Calculated properties

* MgAuZn [P4/nmm], (112) surface: r2SCAN meta-GGA E_vac − EF 4.1 eV
* Li12MgZn12In4Ge16 [I-43m, no. 217], (100) facet: DFT (PBEsol) E_vac − EF 3.8 eV
* Ta5W4B2 [Cmmm, no. 65], (170) facet: r2SCAN meta-GGA E_vac − EF 4.6 eV
* ScRh2In [P6_3/mmc, no. 194], (0001) facet: r2SCAN meta-GGA E_vac − EF 3.2 eV
* V3SiB4 [Pmmm, no. 47], (001) facet: DFT (PBEsol) E_vac − EF 4.8 eV
* Ta4WGa3C [P6_322, no. 182], (11-22) facet: r2SCAN meta-GGA E_vac − EF 4.5 eV
* ScHf2Ta3C6 [C2/m], (10-1) surface: r2SCAN meta-GGA E_vac − EF 3.6 eV
* ScZn3 [Pm-3m, no. 221], (111) facet: r2SCAN meta-GGA E_vac − EF 3.6 eV
* MoPt2-type WPt2, (101) facet: r2SCAN meta-GGA E_vac − EF 5.3 eV
* cubic Laves phase LuCo2 [Fd-3m, no. 227], (100) facet: r2SCAN meta-GGA E_vac − EF 3.4 eV
* antiperovskite Sc3InB [Pm-3m, no. 221], (110) facet: r2SCAN meta-GGA E_vac − EF 2.9 eV
* NaB12 [Fm-3m, no. 225], (311) facet: r2SCAN meta-GGA E_vac − EF 4.3 eV
* iron monoaluminide [P4/mmm, no. 123], (101) facet: r2SCAN meta-GGA E_vac − EF 4.7 eV
* ordered Nb3Sn0.25Ge0.75 [Fm-3, no. 202], (312) facet: r2SCAN meta-GGA E_vac − EF 3.9 eV
* SnP [I4mm], (110) surface: r2SCAN meta-GGA E_vac − EF 4.3 eV
* Ta2Nb6B [Cmcm, no. 63], (131) facet: r2SCAN meta-GGA E_vac − EF 4.4 eV
* Ac5Pb3Ge [P6_3/mcm, no. 193], (11-20) facet: r2SCAN meta-GGA E_vac − EF 3.4 eV
* Bi2Sb [I4/mmm, no. 139], (102) facet: r2SCAN+rVV10 E_vac − EF 4.2 eV
* Cu3Se4 [P-3m1, no. 164], (01-12) facet: r2SCAN+rVV10 E_vac − EF 5.2 eV
* Ta3Sb [Pm-3n], (111) surface: r2SCAN meta-GGA E_vac − EF 3.9 eV
* CrB-type tantalum monoboride, (111) facet: r2SCAN meta-GGA E_vac − EF 4.3 eV; vs experiment: TaB (Cmcm): work function = 2.89 eV
* ZrNb7 [R-3m, no. 166], (11-23) facet: r2SCAN meta-GGA E_vac − EF 3.9 eV
* CaCuNiO4 [Pnma], (101) surface: r2SCAN meta-GGA E_vac − EF 6.0 eV
* Mg5HgSi [P4/mmm, no. 123], (101) facet: r2SCAN meta-GGA E_vac − EF 3.2 eV